Computed values

Calculations on SiH8 (space group I-4m2) (at 2 GPa) with vdW-DF-C09 yield a volume of 8.4 Å³/atom.
Calculations on AgBC4PN3 (space group R3m) (+2.4% uniaxial strain along [11-20], other dimensions held) with r2SCAN (remark: doubtful) yield a mean electron effective mass of 3.13 m_e.